{"formula": "individual Ir adatom at the Rh(111) B-step with triangular microfacets", "xc": "transition-state theory on RPBE with PBEsol's prefactor", "remark": "the same calculation in r2SCAN+rVV10 missed its lab check on barriers; the adatom is metastable, as it's lower once it enters or rearranges the surface; the prefactor is assumed, and may be tenfold off", "frequency per pathway of exchange descent at the step edge at 25 °C [s⁻¹]": 3.4e+10, "frequency per pathway of exchange descent at the step edge at 100 °C [s⁻¹]": 7.7e+10}
{"formula": "tetragonal PtCd", "sg": "No. 123", "case": "r2SCAN lattice parameters and atomic positions", "xc": "HSE06", "areal ballistic conductance for transport normal to the (001) plane [×10¹⁵ S/m²]": 0.773, "areal ballistic conductance for transport normal to the (100) plane [×10¹⁵ S/m²]": 0.612, "areal ballistic conductance for transport normal to the (110) plane [×10¹⁵ S/m²]": 0.548, "areal ballistic conductance for transport normal to the (101) plane [×10¹⁵ S/m²]": 0.638, "areal ballistic conductance for transport normal to the (111) plane [×10¹⁵ S/m²]": 0.602}